Simulation summary

* CoVMn2Mo2 (space group C2/m): LDA (VWN) (remark: doubtful: it includes the strain energy of another functional's geometry) mixing enthalpy with respect to R-3m Mo2Mn3Co and R-3m Mo2V3Co -36.89 meV per atom